- α-SrSiO₃: PET-MAD (a learned potential that was trained on r²SCAN), at its own relaxed structure and not DFT's formation enthalpy -3.28 eV per atom [observed: formation enthalpy -390.4 kcal/mol (298 K)]
- ZrGeO4 (I41/a): r²SCAN0 formation enthalpy -2.87 eV per atom